We ran SevenNet-l3i5 (machine-learned potential) on NiAu2CuSn2 (space group Immm) and found that its lowest zone-centre optic mode frequency (negative when imaginary) is 43.89 cm⁻¹.
We ran EAM (force field) on Ag3Pt2 (space group #84) and found that its lowest zone-centre optic mode frequency (negative when imaginary) is 73.22 cm⁻¹.
We ran MACE-MPA-0 (machine-learned potential) on Ta2WMn (space group Pmma) and found that its lowest zone-centre optic mode frequency (negative when imaginary) is 89.30 cm⁻¹.
When Ga2In3P4Sb (space group #8) is calculated with PBEsol, the lowest zone-centre optic mode frequency (negative when imaginary) is 51.13 cm⁻¹.
We ran PBEsol on Pd2Au2AgCu2 (space group C2/m) and found that its lowest zone-centre optic mode frequency (negative when imaginary) is 76.78 cm⁻¹.
When Mn2Pt5Zn (space group #55) is calculated with MACE-MPA-0 (machine-learned potential), the lowest zone-centre optic mode frequency (negative when imaginary) is 46.64 cm⁻¹.
When AlAuTa2 (space group #99) is calculated with EAM (force field) (remark: doubtful: it relaxed to a cell whose proportions differ from the given one's by over 8%), the lowest zone-centre optic mode frequency (negative when imaginary) is 43.44 cm⁻¹.
When Ge2Hf3Ni (space group #62) is calculated with MACE-MPA-0 (machine-learned potential), the lowest zone-centre optic mode frequency (negative when imaginary) is 44.98 cm⁻¹.
We ran SevenNet-l3i5 (machine-learned potential) on Co5Se8 (space group F-43m) and found that its lowest zone-centre optic mode frequency (negative when imaginary) is 55.44 cm⁻¹.
When K2MnI5 (space group I4mm) is calculated with SevenNet-l3i5 (machine-learned potential), the lowest zone-centre optic mode frequency (negative when imaginary) is -28.21 cm⁻¹.
We ran PET-OMat-S (machine-learned potential) on Rh3TiZr2 (space group #71) and found that its lowest zone-centre optic mode frequency (negative when imaginary) is 82.69 cm⁻¹.
We ran PBEsol on Ni3Sr2 (space group #164) and found that its lowest zone-centre optic mode frequency (negative when imaginary) is 49.57 cm⁻¹.
We ran EAM (force field) on CoNi4Pd (space group #156) and found that its lowest zone-centre optic mode frequency (negative when imaginary) is 57.77 cm⁻¹.
When FeNi3P2 (space group #15) is calculated with SevenNet-0 (machine-learned potential), the lowest zone-centre optic mode frequency (negative when imaginary) is 45.89 cm⁻¹.
When Ge2I6Mg (space group #12) is calculated with rVV10, the lowest zone-centre optic mode frequency (negative when imaginary) is 36.08 cm⁻¹.
We ran PET-OMat-S+D3(BJ) (machine-learned potential) on AlCuIrNb (space group #216) and found that its lowest zone-centre optic mode frequency (negative when imaginary) is 108.2 cm⁻¹.
We ran PBEsol on Cu2Pd3 (space group #123) and found that its lowest zone-centre optic mode frequency (negative when imaginary) is 53.87 cm⁻¹.
We ran PET-OMat-S (machine-learned potential) on MoTaW2 (space group #99) and found that its lowest zone-centre optic mode frequency (negative when imaginary) is 116.5 cm⁻¹.
We ran SevenNet-l3i5 (machine-learned potential) on Bi2FInO4 (space group #12) and found that its lowest zone-centre optic mode frequency (negative when imaginary) is 54.05 cm⁻¹.
We ran PBEsol on Ta5W4Zn (space group #123) and found that its lowest zone-centre optic mode frequency (negative when imaginary) is 44.13 cm⁻¹.
We ran PET-OMat-S (machine-learned potential) on Hf2Ta3VC6 (space group C2/m) and found that its lowest zone-centre optic mode frequency (negative when imaginary) is 73.87 cm⁻¹.
When SrCaInN (space group Cmcm) is calculated with PBEsol, the lowest zone-centre optic mode frequency (negative when imaginary) is 46.63 cm⁻¹.
We ran PBEsol on RhTa (space group #10) and found that its lowest zone-centre optic mode frequency (negative when imaginary) is 55.66 cm⁻¹.
When AgPt2Te3 (space group #164) is calculated with MACE-MPA-0 (machine-learned potential), the lowest zone-centre optic mode frequency (negative when imaginary) is 47.60 cm⁻¹.